First-principles data

DFT-LDA predicts that the (100) surface plane of GeS4Sc2 (I-4m2) (film 7.8 angstroms in thickness) has a conduction band minimum below the vacuum level of 4.30 eV.
DFT (PBEsol) predicts that the (001) surface plane of MgO3Si (C2/m) (film 16.5 angstroms in thickness) has a conduction band minimum below the vacuum level of 3.31 eV.
DFT (PBE) gives the (100) surface of YCrO3 (Pnma) (11.2 Å film) (remark: not the ground state) a conduction band minimum below the vacuum level of 3.49 eV.
DFT (PBEsol) predicts that the (010) surface plane of ordered Ge0.5Si0.5O2 (Cmmm) (film 9.2 angstroms in thickness) has a conduction band minimum below the vacuum level of 5.53 eV.
DFT-LDA gives a nanosheet of HfSSe (P3m1) (thickness of 2 layers) (remark: doubtful) a conduction band minimum below the vacuum level of 5.33 eV.
PBEsol+D3(BJ) predicts that a nanosheet of PS3Zn (C2/m) (1L) has a conduction band minimum below the vacuum level of 3.85 eV.
PW91 predicts that a sheet of Ge5SiP6 has a conduction band minimum below the vacuum level of 3.91 eV.
HSE06@PBE predicts that the (11-20) surface plane of InLiS2 (R3m) (film 5.6 angstroms in thickness) has a conduction band minimum below the vacuum level of 3.38 eV.
r2SCAN meta-GGA predicts that the (101) surface plane of tetragonal O2Zr (film 8.8 angstroms in thickness) has a conduction band minimum below the vacuum level of 2.86 eV. Measurements on O2Zr (phase not stated) find an electron affinity of 2.07 eV.
DFT-LDA predicts that the (0001) surface plane of hexagonal GeO2 (film 9.6 angstroms in thickness) has a conduction band minimum below the vacuum level of 5.25 eV.
RPBE predicts that the (11-20) surface plane of As2Ga3Sb (P3m1) (film 8.3 angstroms in thickness) has a conduction band minimum below the vacuum level of 3.64 eV.
PBE0@PBE gives the (001) surface of InNbO4 (P2/c) (5.2 Å film) a conduction band minimum below the vacuum level of 3.44 eV.